First-principles data

With transition-state theory on RPBE with PBEsol's prefactor, we obtain for an individual Sn adatom at the Pt(111) B-step with triangular microfacets (remark: the same calculation in r2SCAN+rVV10 missed its lab check on barriers; the program warned about an electronic state) a step-down hop rate per path at 25 °C of 270000 s⁻¹, a step-down hop rate per path at 100 °C of 6.2e+06 s⁻¹, a step-down hop rate per path at 250 °C of 2.1e+08 s⁻¹ and a step-down hop rate per path at 400 °C of 1.5e+09 s⁻¹.